According to r2SCAN meta-GGA, Al3BP3Sb (space group Amm2) has a volume of 20.1 Å³ per atom.

According to r2SCAN meta-GGA, TiNb2CN2 (space group I4/mmm) has a volume of 10.6 Å³ per atom.

According to r2SCAN meta-GGA, TiV2RuN2 (space group Imm2) has a volume of 10.9 Å³ per atom.

At the WC level, PtPd6Cu (space group Fm-3m) shows a volume of 14.4 Å³ per atom.

At the HSE12 level, ScIr2Ga (space group Fm-3m) shows a volume of 14.8 Å³ per atom.

At the r2SCAN meta-GGA level, LuAuOS (space group Cmme) shows a volume of 17.1 Å³ per atom.

According to GGA-PBEsol, PdNi5 (space group Cmmm) has a volume of 11.2 Å³ per atom.

At the vdW-DF2 level, IrAg2Cu3 (space group P2/m) shows a volume of 15.8 Å³ per atom.